Computed values

GGA-PBE predicts that the (100) surface of Cr3GeN [P-421m] (7.9 Å film) (remark: doubtful) has a mean distance to the nearest neighbour of 1.993 Å, a distance between the film's outermost nuclei of 6.617 Å and a shortest distance between two atoms of 1.798 Å. GGA-PBE gives a (11-20)-oriented surface of MgIn2TiN4 [P-6m2] (8.8 Å film) (remark: doubtful: it includes the strain energy of another functional's geometry) a surface energy of 1.2 J/m2. PBE+D3(BJ) gives the (0001) surface of ilmenite-type MgSnO3 [R-3] (14.1 Å film) (remark: doubtful: it includes the strain energy of another functional's geometry) a surface energy of 1.2 J/m2. PBE+D3 predicts that a (0 1 0)-oriented surface of Si2As2O [Cmc21] (12.6 Å film) has an ionization potential of 5.1 eV.